First-principles data

LaYGeSe [R3m] | LDA | cell volume per atom: 25.6 A^3/atom
Ru2Ir3Ag [P4/mmm] | MACE-MPA-0 (machine-learned potential) | formation energy per atom: 0.10 eV/atom
Hf2GaSb3 [P-4m2], P = 3 GPa | HISS | cell volume per atom: 21.2 A^3/atom
BaSr2H3O3Br3 [R3] | MACE-MPA-0 (machine-learned potential) | bulk elastic modulus: 31 GPa